formula	symmetry	system	method	remark	result
CaAg3In	I4mm	(100) surface, 8.2 Å film	HISS+SOC	-	work function Φ 3.75 eV
Hf3TaSe4Te4	Cm	sheet, 2 layers	r2SCAN+D3(BJ)	-	mean density of states in a window of roughly ±0.2 eV centred on E<sub>F</sub> 0.353 states/eV per atom
monoclinic NaSnF<sub>2</sub>Br	No. 11	(010)-oriented surface, thickness t = 6.1 Å	HSE06	-	electron affinity 1.53 eV
KSrRhH6	F-43m	neutral Rh vacancy, 36-atom cell	LDA	doubtful	net spin magnetisation per cell 0.000 Bohr magnetons; largest atomic spin magnetic moment 0.000 Bohr magnetons